DFT results

We ran HSE06 on r²SCAN geometries on an O atom (bonded to 1 In and 2 Ga; 2.44 Å from the defect) at interstitial H (charge +1; as a hydroxyl; nearest metals Ga at 2.3 Å, Ga at 2.5 Å, In at 3.2 Å, Ga at 3.4 Å and In at 3.5 Å) in amorphous InGaZnO4 quenched at 270 K/ps (remark: such values missed their lab check; a learned potential made the glass; includes a lasting rearrangement of the glass) and found that its electric quadrupole coupling constant C_Q of the O-17 nucleus is 5.05 MHz.